{"formula": "fluorine-passivated Si(100)-2×1 surface with a single F on every dimer atom", "case": "surface Si atom (bonded to F and 2 Si, and to C of the adsorbate; 1.4 Å below the adsorbate-free surface's top heavy atom; one of 2 alike) beside reacted CF2 (inserted into a surface Si-Si bond), adsorbed at an areal density of 0.85/nm²", "xc": "r2SCAN ΔSCF on r2SCAN+rVV10 geometries", "remark": "other products may be lower", "Si 2p3/2 core-level binding energy (CLBE, from the surface's pre-adsorption vacuum level, aligned to one measured peak) [eV]": 106.86, "ΔBE(Si 2p3/2) vs. the substrate peak [eV]": 1.32, "initial-state component of the Si 2p3/2 binding energy shift with respect to the substrate line [eV]": 0.66, "final-state (screening) contribution to the Si 2p3/2 binding energy shift from the substrate line [eV]": 0.66}
{"formula": "clean (001)-oriented C54 TiSi2 surface", "case": "Si atom (bonded to H, and to 2 Si and 2 Ti of the surface) of intact adsorbed SiH3, adsorbed at an areal density of 0.64/nm²", "xc": "PBEsol ΔSCF on r2SCAN+rVV10 geometries", "remark": "its lab check passed, but had no case like this; the thin slab distorts; the surface is metastable, as it has a lower form", "binding energy of the Si 2p3/2 photoemission line (zero at the Fermi level, calibrated using one measured line) [eV]": 100.08, "ΔBE(Si 2p3/2) vs. the substrate peak [eV]": 0.92}
{"formula": "unfunctionalized (10-10) face of ZnO in the wurtzite structure", "case": "Si atom (in C4H12NSi; bonded to 2 H and N, and to O of the surface) of the adsorbed product of the step SiH2(NEt2)2 → SiH2(NEt2)* + NEt2*, adsorbed at an areal density of 0.75/nm²", "xc": "r2SCAN ΔSCF on r2SCAN+rVV10 geometries", "remark": "its lab check passed, but had no case like this; the product may have lower forms", "Si 2p3/2 core-level binding energy (CLBE, from the surface's pre-adsorption vacuum level, aligned to one measured peak) [eV]": 106.92}
{"formula": "amorphous Al2O3 surface with OH at an areal density of 7.2 nm⁻²", "case": "Si atom (bonded to 4 O) of intact adsorbed Si(OEt)4, adsorbed at an areal density of 0.45/nm²", "xc": "HSE06 ΔSCF on r2SCAN+rVV10 geometries", "remark": "its lab check passed, but had no case like this; one small patch, and a learned potential made the glass; the surface is metastable, as it has a lower form", "Si 2p3/2 core-level binding energy (CLBE, from the surface's pre-adsorption vacuum level, aligned to one measured peak) [eV]": 108.36}
{"formula": "bare Si0.5Ge0.5(100), with buckled dimers (p(2×2))", "case": "Si atom (bonded to 3 Cl and Si, and to Ge of the surface) of intact adsorbed Si2Cl6, coverage 0.82 per nm²", "xc": "HSE06 ΔSCF on r2SCAN+rVV10 geometries", "remark": "its lab check passed, but had no case like this; one random arrangement of the alloy; at best metastable, as a reacted form is lower", "Si 2p3/2 core-level binding energy (CLBE, from the surface's pre-adsorption vacuum level, aligned to one measured peak) [eV]": 106.80, "ΔBE(Si 2p3/2) vs. the substrate peak [eV]": 2.58}
{"formula": "β-Si3N4(0001) with 6.0 F and 6.0 NH per nm²", "case": "surface Si atom (bonded to 3 N, and to N of the adsorbate; 1.2 Å below the adsorbate-free surface's top heavy atom) beside reacted Zr(NMe2)4 (split into C6H18FN3Zr (with F from the slab, with no bond to the surface) and C2H6N (on Si)), coverage 0.67 per nm²", "xc": "r2SCAN ΔSCF on r2SCAN+rVV10 geometries", "remark": "its lab check passed, but had no case like this; other products may be lower", "Si 2p3/2 core-level binding energy (CLBE, from the surface's pre-adsorption vacuum level, aligned to one measured peak) [eV]": 106.70, "ΔBE(Si 2p3/2) vs. the substrate peak [eV]": -0.09, "initial-state component of the Si 2p3/2 binding energy shift with respect to the substrate line [eV]": -0.26, "final-state (screening) contribution to the Si 2p3/2 binding energy shift from the substrate line [eV]": 0.17}
{"formula": "uncovered (110) face of tantalum", "case": "Si atom (in F3Si; bonded to 3 F, and to Ta of the surface) of reacted SiF4 (split into F3Si (on Ta) and F (on Ta)), adsorbed at an areal density of 0.81/nm²", "xc": "RPBE ΔSCF on r2SCAN+rVV10 geometries", "remark": "its lab check passed, but had no case like this; other products may be lower", "binding energy of the Si 2p3/2 photoemission line (zero at the Fermi level, calibrated using one measured line) [eV]": 101.69}
{"formula": "H-covered Ru(0001) (θ = 1 ML, fcc sites)", "case": "Si atom (bonded to 3 H, and to 3 Ru of the surface) of intact adsorbed SiH2, adsorbed at an areal density of 0.99/nm²", "xc": "r2SCAN ΔSCF on r2SCAN+rVV10 geometries", "remark": "its lab check passed, but had no case like this; a bond of the surface opens", "binding energy of the Si 2p3/2 photoemission line (zero at the Fermi level, calibrated using one measured line) [eV]": 99.57}
{"formula": "amorphous Ta2O5 surface with OH at an areal density of 4.7 nm⁻²", "case": "Si atom (bonded to N and 3 C) of intact adsorbed SiMe3(NMe2), adsorbed at an areal density of 0.79/nm²", "xc": "PBEsol ΔSCF on r2SCAN+rVV10 geometries", "remark": "its lab check passed, but had no case like this; one small patch, and a learned potential made the glass; the surface is metastable, as it has a lower form; at best metastable, as a reacted form is lower", "Si 2p3/2 core-level binding energy (CLBE, from the surface's pre-adsorption vacuum level, aligned to one measured peak) [eV]": 105.19}
{"formula": "uncovered (111) face of copper", "case": "Si atom (bonded to 3 N and C) of intact adsorbed SiMe(NMe2)3, adsorbed at an areal density of 1.14/nm²", "xc": "RPBE ΔSCF on r2SCAN+rVV10 geometries", "remark": "its lab check passed, but had no case like this; the hole is probably overscreened in this small cell", "binding energy of the Si 2p3/2 photoemission line (zero at the Fermi level, calibrated using one measured line) [eV]": 102.04}
{"formula": "hydroxylated bixbyite Y2O3(111) surface with 3.1 bridging OH groups per nm²", "case": "Si atom (in C3H9Si; bonded to 3 C, and to O of the surface) of reacted SiMe3Cl (split into C3H9Si (on O) and Cl (on Y)), adsorbed at an areal density of 0.52/nm²", "xc": "r2SCAN ΔSCF on r2SCAN+rVV10 geometries", "remark": "its lab check passed, but had no case like this; other products may be lower", "Si 2p3/2 core-level binding energy (CLBE, from the surface's pre-adsorption vacuum level, aligned to one measured peak) [eV]": 104.64}
{"formula": "amorphous SiO2 with 4.1 OH per nm²", "case": "Si atom (in I2Si; bonded to 2 I, and to 2 O of the surface) of the adsorbed product of the step O-H* + O-SiI3* → (O)2SiI2* + HI (earlier: SiI4 binds at O-H and loses I as HI), coverage 0.69 per nm²", "xc": "HSE06 ΔSCF on r2SCAN+rVV10 geometries", "remark": "its lab check passed, but had no case like this; one small patch, and a learned potential made the glass; the surface is metastable, as it has a lower form; the product may have lower forms", "Si 2p3/2 core-level binding energy (CLBE, from the surface's pre-adsorption vacuum level, aligned to one measured peak) [eV]": 108.95, "ΔBE(Si 2p3/2) vs. the substrate peak [eV]": 0.04}